Computed values

With DFT-HSE06, we obtain for Ti2TaMo2 (R-3m, rhombohedral) an average DOS within approximately ±0.2 eV of the Fermi level of 0.773 states/eV per atom.
Calculations on the (100) face of ZrTaC2 (P4/nmm, tetragonal) (9.6 Å thick film) with HLE17 (remark: doubtful) yield an average DOS within approximately ±0.2 eV of the Fermi level of 0.395 states/eV per atom.
Calculations on the (110) face of WPt3Cu2 (P4/mmm, tetragonal) (5.9 Å thick film) with MS-PBEl yield an average DOS within approximately ±0.2 eV of the Fermi level of 0.729 states/eV per atom.
Calculations on the (110) face of CsCl-type AlY (12.6 Å thick film) with DFT (LDA) yield an average DOS within approximately ±0.2 eV of the Fermi level of 0.531 states/eV per atom.
With vdW-DF3-opt1, we obtain for Ta4Mo3 (C2/m, monoclinic) an average DOS within approximately ±0.2 eV of the Fermi level of 0.692 states/eV per atom.
Calculations on the (001) face of MnSbTe (P21/c, monoclinic) (8.9 Å thick film) with WC (remark: doubtful) yield an average DOS within approximately ±0.2 eV of the Fermi level of 0.522 states/eV per atom, a degree of spin polarisation around EF of 7.93 % and a largest local magnetic moment (spin contribution) of 3.140 μB.
With rev-vdW-DF2, we obtain for the (11-20) face of BaPdAgZn (R3m, rhombohedral) (4.5 Å thick film) an average DOS within approximately ±0.2 eV of the Fermi level of 0.471 states/eV per atom.
Calculations on the (010) surface of Mg5Rh6Si (Cmmm) (6.4 Å film) with DFT-PBEsol (remark: doubtful) yield an average DOS within approximately ±0.2 eV of the Fermi level of 0.840 states/eV per atom.
With DFT (LDA), we obtain for the (100) surface of CaAlSi (I41md) (12.6 Å film) an average DOS within approximately ±0.2 eV of the Fermi level of 0.417 states/eV per atom.
Calculations on TaSn2S6 (C2/m, monoclinic) with rVV10 yield an average DOS within approximately ±0.2 eV of the Fermi level of 0.231 states/eV per atom, a modulus of rigidity (Hill average) of 21.03 GPa, an E_Hill of 52.90 GPa and a Poisson's ratio νH in the Hill approximation of 0.258.
Calculations on SrMg2PtSi (I4mm, tetragonal) with DFT-HSE06 yield an average DOS within approximately ±0.2 eV of the Fermi level of 0.302 states/eV per atom.
Calculations on TaRh2Ga (P4/mmm, tetragonal) with DFT-PBEsol yield an average DOS within approximately ±0.2 eV of the Fermi level of 0.470 states/eV per atom, a mean Fermi velocity ⟨vF⟩ of 6.131 10⁵ m/s, a modulus of rigidity (Hill average) of 107.5 GPa, an E_Hill of 280.8 GPa, an elastic modulus C11 of 399.7 GPa and an elastic modulus C12 of 140.9 GPa.
With TM, we obtain for YFe2Ge2 (I4/mmm) an average DOS within approximately ±0.2 eV of the Fermi level of 0.694 states/eV per atom, a degree of spin polarisation around EF of -45.80 % and a largest local magnetic moment (spin contribution) of 0.847 μB.
With DFT-r2SCAN, we obtain for the (101) surface of Mg3Au2In (P4/mmm) (6.3 Å film) an average DOS within approximately ±0.2 eV of the Fermi level of 0.431 states/eV per atom.
Calculations on the (010) face of TiRh6Al5 (Cmmm, orthorhombic) (19.0 Å thick film) with mBEEF yield an average DOS within approximately ±0.2 eV of the Fermi level of 0.408 states/eV per atom.
Calculations on the (110) face of Pd5CuIn4 (P4/mmm, tetragonal) (4.5 Å thick film) with DFT-HSE06 yield an average DOS within approximately ±0.2 eV of the Fermi level of 0.419 states/eV per atom.